According to DFT (PBEsol), Al3 La1 Sc2 (space group P4/mmm) (remark: without LO-TO splitting) has a highest optical phonon frequency at Γ of 276 cm-1.
At the PET-MAD-S 1.6 (machine-learned potential) level, As1 Cu1 Zn1 (space group P-3m1) (remark: without LO-TO splitting) shows a highest optical phonon frequency at Γ of 227 cm-1.
According to PET-OMAD-S (machine-learned potential), Nb4 Se8 Sn1 (space group F-43m) (remark: without LO-TO splitting) has a highest optical phonon frequency at Γ of 286 cm-1.
At the DFT (PBEsol) level, Co6 Sn6 Ti1 (space group P6/mmm) (remark: without LO-TO splitting) shows a highest optical phonon frequency at Γ of 289 cm-1.
At the DFT (PBEsol) level, Ge2 Mg1 Pd1 Sr1 (space group I-4m2) (remark: without LO-TO splitting) shows a highest optical phonon frequency at Γ of 281 cm-1.
According to DFT (PBEsol), Hf2AlC MAX phase (remark: without LO-TO splitting) has a highest optical phonon frequency at Γ of 612 cm-1.
At the MACE-MPA-0 (machine-learned potential) level, Cs2LaAgI6 (space group P-3m1) (remark: without LO-TO splitting) shows a highest optical phonon frequency at Γ of 138 cm-1.
According to DFT (PBEsol), Cu1 Ir8 (space group I4/mmm) (remark: without LO-TO splitting) has a highest optical phonon frequency at Γ of 201 cm-1.
At the DFT (PBEsol) level, In1 Mg1 Sr3 (space group Cmcm) (remark: without LO-TO splitting) shows a highest optical phonon frequency at Γ of 165 cm-1.
At the PET-MAD-S 1.6 (machine-learned potential) level, Cl6 Li1 Pb1 Rb1 (space group P312) (remark: without LO-TO splitting) shows a highest optical phonon frequency at Γ of 287 cm-1.
At the DFT (PBEsol) level, CaScAuTe3 (space group P21/m) (remark: without LO-TO splitting) shows a highest optical phonon frequency at Γ of 238 cm-1.
According to PET-OMat-S+D3(BJ) (machine-learned potential), Na2 Pt1 S2 (space group Immm) (remark: without LO-TO splitting) has a highest optical phonon frequency at Γ of 354 cm-1.
At the SevenNet-0 (machine-learned potential) level, AgCu9 (space group Cmmm) (remark: without LO-TO splitting) shows a highest optical phonon frequency at Γ of 228 cm-1.
At the PET-OMat-S (machine-learned potential) level, CaAu2Al (space group Pnma) (remark: without LO-TO splitting) shows a highest optical phonon frequency at Γ of 286 cm-1.
According to DFT (PBEsol), Pt2 Si3 Ta1 (space group Pmc2_1) (remark: without LO-TO splitting) has a highest optical phonon frequency at Γ of 428 cm-1.
According to DFT (PBEsol), Al1 Ga4 La5 (space group P4/mmm) (remark: without LO-TO splitting) has a highest optical phonon frequency at Γ of 206 cm-1.